First-principles data

ferroelectric LiNbO3 by MS2 -> formation energy from the elements -2.59 eV/atom [expt.: formation enthalpy = -1338 kJ/mol]
Au5Cu (space group P-62m) by TM -> density of states within about 0.2 eV of the Fermi energy 0.304 states/eV per atom
LaNiCu2 (space group R-3m) by SCAN -> formation energy from the elements -0.15 eV/atom
AlP (space group P42/mnm), -1.5% uniaxial strain along [001] by evGW@r2SCAN -> computed bandgap 2.80 eV [expt.: unstrained AlP (F-43m): band gap = 2.42 eV (298 K)]